First-principles data

Formula; Case; Method; Remark; Mole fraction at the temperature giving a vapor pressure of 1 Torr
gaseous Hf2(C8H14NO2)2(OiPr)6 in the saturated vapor over solid Hf2(C8H14NO2)2(OiPr)6 (C8H14NO2 has SMILES COCCN=C(C)C=C(C)[O-]); molecular crystal, space group P-1, 1 formula unit per primitive cell, hypothetical packing copied from the Zr analogue; r2SCAN-D4//rev-vdW-DF2; "the same calculation in rev-vdW-DF2 missed its lab check on differences between like compounds; melting and decomposition are ignored; this method overstates metal-organics' vapor pressures, on average over tenfold"; 0.14
gaseous Ho2C30H54O12 in the saturated vapor over solid Ho(O2CtBu)3; chain structure, space group P63/m, an ordered model of a disordered crystal; PBE0-D4//rev-vdW-DF2; "the same calculation in rev-vdW-DF2 missed its lab check on differences between like compounds; melting and decomposition are ignored; this method overstates metal-organics' vapor pressures, on average over tenfold; the volume may be wrong, to judge by measurements; a very soft mode may overstate the entropy and pressure"; 0.081
gaseous ZnC10H15 in the saturated vapor over solid Zn2(C5Me5)2; molecular crystal, space group P-1, 2 formula units per primitive cell; PBE0-D4//rev-vdW-DF2; "the same calculation in rev-vdW-DF2 missed its lab check on differences between like compounds; melting and decomposition are ignored; this method overstates metal-organics' vapor pressures, on average over tenfold; a very soft mode may overstate the entropy and pressure"; 7.6e-15
gaseous Ga2(C5H10N)2(Me)4 in the saturated vapor over solid Ga2(C5H10N)2(Me)4 (C5H10N has SMILES [NH-]C1CCCC1); molecular crystal, space group P21, hypothetical packing copied from the Al analogue; rev-vdW-DF2; "this method missed its lab check on differences between like compounds; melting and decomposition are ignored; this method overstates metal-organics' vapor pressures, on average over tenfold; this functional's sublimation energies depend on the pseudopotentials"; 1
gaseous TiC8Cl3H17N2 in the saturated vapor over solid Ti2(iPr-amd)2Cl6; molecular crystal, space group P21/c, 2 formula units per primitive cell; rev-vdW-DF2; "this method missed its lab check on differences between like compounds; melting and decomposition are ignored; this method overstates metal-organics' vapor pressures, on average over tenfold; this functional's sublimation energies depend on the pseudopotentials"; 1
gaseous ZnC7H14O2 in the saturated vapor over solid Zn4(C5H9O2)4(Et)4 (C5H9O2 has SMILES [O-]CC1CCCO1); molecular crystal, space group I41/a, 2 formula units per primitive cell; rev-vdW-DF2; "this method missed its lab check on differences between like compounds; melting and decomposition are ignored; this method overstates metal-organics' vapor pressures, on average over tenfold; this functional's sublimation energies depend on the pseudopotentials"; 1